r2SCAN with HSE06 band edges run on rhombohedral ordered ZnSe0.5S0.5 (space group #160), Va_S center, in the growth that favours it most (remark: further charges may be stable) finished: ΔHf (EF = E_VBM + Eg/2) = 2.11 eV
r²SCAN run on monoclinic strontium aluminum nitride (Sr3AlN3) (space group #14), (100) facet, 2 Sr termination above N (remark: The ionisation energy lies outside the usual range, so it may be wrong) finished: surface energy γ = 0.70 J m-2
r²SCAN run on (20-1) monoclinic KCu2(SO4)2(OH)2 surface (space group #12), O termination above SO and H finished: surface energy γ = 0.36 J m-2
r²SCAN run on (11-20) hexagonal intermetallic SrAu6In4 surface (space group #174), SrIn termination above Au finished: electron work function = 3.37 eV